Compound  Space group  System  Theory  Remark  Result
hexagonal AuLiGe2  P-6m2  -  SOGGA  -  volume 30.8 Å³/atom
monoclinic Ag2CsCl2I  P2_1/m  -  r²SCAN  doubtful  hole mass (harmonic mean over directions) 1.970 m_e
triclinic MoNbW8  P-1  -4.5% (001) biaxial strain, out-of-plane dimension fixed  GGA-PBEsol  doubtful  density of states within about 0.2 eV of the Fermi level 0.444 states/eV per atom
trigonal CdPbSe2  P3m1  -  mTASK  -  hole mass (harmonic mean over directions) 0.961 m_e
rhombohedral SnBaS3  R-3c  -  MS1  -  volume 25.6 Å³/atom
rhombohedral Mg2CdS2Se  R3m  P = 8 GPa  evGW0@r²SCAN  -  theoretical band gap 3.41 eV
tetragonal Cu3Ag2Ta  P4mm  -  MACE-MPA-0 (machine-learned potential)  -  elastic constant C44 64.85 GPa; Poisson's ratio (Hill average) 0.355; longitudinal speed of sound in a polycrystal 3.866 km/s; transverse speed of sound in a polycrystal 1.834 km/s; elastic Debye temperature 249.3 K
CaRhCoP2  I-4m2  -  GGA-PBEsol  -  transverse speed of sound in a polycrystal 3.614 km/s; elastic Debye temperature 490.1 K
triclinic Sn2SiGeSe8  P-1  -  HSE06+D3(BJ)  -  mean electron mass 0.33 m_e
tetragonal AuV4  I4/m  -  r²SCAN  without LO-TO splitting  top optical phonon 279 cm-1
tetragonal GaLaSiN  P4/nmm  -  optB88-vdW  -  volume 18.1 Å³/atom
monoclinic ZrRb2ClI3Br2  Cm  -  GGA-PBEsol  -  energy of formation -1.64 eV/atom
monoclinic InZnBa  C2/m  -  HISS  -  density of states within about 0.2 eV of the Fermi level 0.556 states/eV per atom
monoclinic CuLaMgP2  Cm  -  HSE  -  volume 20.7 Å³/atom
La2Fe2Al2C  C2/m  +1.6% biaxial strain in the (001) plane  optB88-vdW  -  density of states within about 0.2 eV of the Fermi level 0.708 states/eV per atom
monoclinic Al2In4NSb3As2  Pm  -  r²SCAN+D4  doubtful: it includes the strain energy of another functional's geometry  energy of formation -0.18 eV/atom